{"compound": "normal spinel magnesium orthotitanate", "method": "DFT (PBEsol)", "volume [Å³/atom]": 10.5}